DFT results

Calculations on magnesium at an interstitial site (Mg(i)) in rutile titanium(IV) oxide with DD-RSH-CAM (remark: a lower state may be missing; a further charge may be stable; this method missed its lab check) yield a highest stable charge of 2 e and a lowest stable charge of 0.00 e.

With transition-state theory on ωB97M-V//r²SCAN+rVV10, we obtain for the reaction O-H* + RuCpEt(CO)2 → O-RuEt(CO)2* + CpH (RuCpEt(CO)2 = dicarbonyl(cyclopentadienyl)(ethyl)ruthenium) at a full inhibitor layer of (dimethylamino)trimethylsilane (bound by SiMe3(NMe2) + H* → SiC3H9* + C2H7N; 2.8 per nm²), less one molecule per cell, on a-SiO2 with an OH site density of 4.1 sites/nm² (lateral cell area 1.45 nm², under 10 Pa of gas) (remark: not checked against measurements; one patch of a glass that a learned potential made; the slab has a lower form; with estimated vibrations) a log10 of the net rate per site in s⁻¹, ignoring competing reactions (150 °C) of -17.6, a log10 of the net rate per site in s⁻¹, ignoring competing reactions (250 °C) of -14.0 and a log10 of the net rate per site in s⁻¹, ignoring competing reactions (350 °C) of -11.7.

With r²SCAN+rVV10, we obtain for one Mo atom on free-standing monolayer GaS with one S vacancy in the upper face (where it lands from below) (remark: this method missed its lab check) a height above the sheet's mid-plane of -3.95 Å.

With r²SCAN ΔSCF, we obtain for an N atom (bonded to 5 Ti at 2.02 to 2.13 Å; 2.7 Å from the defect's centre; 2.3 Å into the electrode from the electrode's outer plane) at Si on Ti's site (0.4 Å outside the electrode's outer plane) in a stack of (010)-oriented monoclinic HfO2 between two (001)-oriented TiN electrodes with O added at an areal density of 3.7 nm⁻² (remark: atoms' shifts narrowly missed their lab check; one small model of the interface) a core-level N 1s binding-energy shift (relative to the same atom without the defect) of -0.54 eV.